First-principles data

Crystal  Space group  Theory  Result
tetragonal Mg30 O32 Sr1 Zn1  P4/mmm  r²SCAN + spin-orbit coupling  r2SCAN gap with the coupling 4.61 eV
orthorhombic Ge1 Pd8 V2  Immm  r2SCAN  field gradient Vzz (V) -1.74 ×10²¹ V/m²; field gradient's asymmetry (V) 0.47; quadrupole coupling size (V) 2.19 MHz; highest NQR line (V) 0.459 MHz; field gradient Vzz (Ge) 7.59 ×10²¹ V/m²; field gradient's asymmetry (Ge) 0.61
monoclinic Co1 Cu2 F9 Rb3  Cm  r²SCAN+U  magnetisation 0.056 T
Pd8AgSe2  Cm  r2SCAN  volume 16.1 Å³ per atom
trigonal Au1 Ba6 P1  P$\bar{3}$1c  r2SCAN  site moments (Au) -0.08 μB
trigonal Ac1 Ge1 O6 Ru1  P$\bar{3}$1c  r2SCAN  sizes of spin moments (with spin-orbit coupling, Ru) 1.57 μB
rhombohedral Ag2 Al3  R$\bar{3}$m  r2SCAN  mean Bader charge (Ag) -0.80 e; mean Bader charge (Al) 0.54 e
orthorhombic Cs1 F5 Hg1  Imma  r2SCAN  calculated band gap 0.00 eV